Computed values

Calculations on a (100) film of Zn2Pd3Pt2 (~13 Å thick, indexed on the ordered crystal's axes, outermost Pd replaced by Ni) with DFT-PBEsol yield a work function of 4.79 eV.
With HSE12s, we obtain for the (100) surface plane of InIr2Ca2 (space group P4/mbm, no. 127) (6.9 Å thick film) a work function of 2.82 eV.
With DFT-HSE06, we obtain for the (101) surface plane of Sn4CuCo (space group P4/mmm, no. 123) (14.4 Å thick film) (remark: doubtful: the cells may be in different spin or electronic states, so their differences needn't come from the stated change) a work function of 4.34 eV.
With r2SCAN+SOC, we obtain for the (100) surface plane of Ga2PtIrBa (space group P4/nmm, no. 129) (4.4 Å thick film) a work function of 3.14 eV.
With rMS-RPBEl, we obtain for a (100) film of ScNiC2 (about 8 Å thick) a work function of 3.49 eV.
With BLYP, we obtain for the (001) surface plane of Al2NiLu (space group Cmcm, no. 63) (16.9 Å thick film) a work function of 3.42 eV.
Calculations on the (11-20) surface plane of Ni3PdGeSi (space group P3m1, no. 156) (5.9 Å thick film) with DFT-HSE06 yield a work function of 4.78 eV.
With DFT-HSE06, we obtain for the (010) surface plane of Pt2SrAs2 (space group P2_1/c, no. 14) (8.9 Å thick film) (remark: doubtful: the cells may differ in a second way, such as a distortion that only some of them made, so their differences needn't come from the stated change) a work function of 4.00 eV.
With r2SCAN+SOC, we obtain for the (100) surface plane of Pd2SrSi2 (space group I4/mmm, no. 139) (4.3 Å thick film) a work function of 3.52 eV.
Calculations on the (100) surface plane of Nb2ScSi2 (space group P4/mbm, no. 127) (17.1 Å thick film) with DFT-HSE06 yield a work function of 3.81 eV.
Calculations on the (110) surface plane of Pt2ScY (space group Fm-3m, no. 225) (9.5 Å thick film) with HSEsol yield a work function of 3.33 eV.
With DFT-PBEsol, we obtain for the (010) surface plane of BiTeS (space group C2/m, no. 12) (6.4 Å thick film) a work function of 4.18 eV.